DFT results

At the HSEsol level, the (100) surface of KGdPdO3 (space group C2/m) (12.5 Å film) shows a calculated energy band gap of 2.5 eV.

According to HSE06+D3(BJ), a sheet of ScHCl (space group R-3m) (3 layers) has a calculated energy band gap of 0.0 eV.

According to LDA, a (10$\bar{1}$1)-oriented slab of Y$_{2}$C (ca. 9 Å thick) has a calculated energy band gap of 0.0 eV.

According to HSE, a (11$\bar{2}$0)-oriented slab of Ni$_{2}$Ga$_{2}$Al (~8 Å thick, indexed on the ordered crystal's axes, outermost Al replaced by In) has a calculated energy band gap of 0.0 eV.

According to GGA-PBEsol, Fe$_{4}$InAl$_{3}$ (space group #47) has a calculated energy band gap of 0.0 eV.

According to HSE, Pt$_{5}$Ni(010) surface (space group #65) (film 5.8 angstroms in thickness) has a calculated energy band gap of 0.0 eV.

At the HSE level, Cd$_{2}$ZnTe$_{3}$ (space group #5) shows a calculated energy band gap of 1.6 eV.

At the HSE level, Ru$_{2}$CoAl$_{3}$(101) surface (space group #123) (film 5.6 angstroms in thickness) shows a calculated energy band gap of 0.0 eV.

At the GGA-PBEsol level, TiAl$_{5}$(010) surface (space group #12) (film 4.3 angstroms in thickness) shows a calculated energy band gap of 0.0 eV.

According to PBEsol+D3(BJ), In$_{3}$Se$_{2}$S$_{2}$(110) surface (space group #12) (film 14.8 angstroms in thickness) has a calculated energy band gap of 0.4 eV.

According to HSE, MgScZrIr(110) surface (space group #216) (film 18.8 angstroms in thickness) has a calculated energy band gap of 0.0 eV.

According to DD-RSH-CAM, SrGaTaO$_{5}$ (space group #15) has a calculated energy band gap of 6.6 eV.

At the HSE level, a (010) film of Co2Pt2NiAl (about 7 Å thick (on the ordered crystal's own axes)) shows a calculated energy band gap of 0.0 eV.

At the r2SCAN+SOC level, FeCoSi(10$\bar{1}$0) surface (space group #189) (film 5.1 angstroms in thickness) shows a calculated energy band gap of 0.0 eV.

According to HSE, the (001) facet of Li$_{2}$WO$_{4}$(IV) (film 12.5 angstroms in thickness) has a calculated energy band gap of 5.4 eV. Measurements on bulk Li2WO4 (R-3) find an optical gap of 4.1 eV (direct-transition Tauc fit, Kubelka-Munk Tauc plot).

According to GGA-PBEsol, BiTeS(110) surface (space group #12) (film 8.2 angstroms in thickness) has a calculated energy band gap of 0.0 eV.

According to HSE, Co$_{2}$Ni$_{7}$PtPd$_{2}$ (space group #107) has a calculated energy band gap of 0.0 eV.

At the GGA-PBEsol level, ScVO$_{3}$(11$\bar{2}$0) surface (space group #148) (film 5.1 angstroms in thickness) shows a calculated energy band gap of 0.0 eV.

At the HSE level, ZrNbGa (space group I4/mmm) shows a calculated energy band gap of 0.0 eV.

At the HSE level, Ca$_{2}$PN$_{3}$(001) surface (space group #64) (film 16.8 angstroms in thickness) shows a calculated energy band gap of 3.5 eV.

At the GGA-PBEsol level, Hf$_{3}$Ti$_{2}$N$_{5}$(001) surface (space group #139) (film 11.0 angstroms in thickness) shows a calculated energy band gap of 0.0 eV.

At the HSE level, LiNd$_{2}$O$_{3}$H(010) surface (space group #71) (film 5.5 angstroms in thickness) shows a calculated energy band gap of 1.6 eV.

At the HSEsol level, a (110) film of AuCu2Zn (about 9 Å thick ({101} on the underlying tetragonal axes)) shows a calculated energy band gap of 0.0 eV.

According to vdW-DF3-opt1, Ca3Ag2F8 (space group P2/m) has a calculated energy band gap of 2.3 eV.